near-interface Si dangling bond with three Si back-bonds at HfSiO$_4$/Si(001), 0.6 Å into the Si from interface 1, the upper (001) face of Si against HfSiO4, total charge 0, reaction: Si• + H2 → Si-H + H by HISS (remark: one path at one site in one model; the released atom ends up bonded, not free; the same calculation in HSE06 missed its lab check) → energy of the initial state with respect to the neutral dangling bond plus free H$_2$ 0.10 eV, energy of the transition state with respect to the neutral dangling bond plus free H$_2$ 1.19 eV, reaction energy from isolated reactants to isolated products 1.04 eV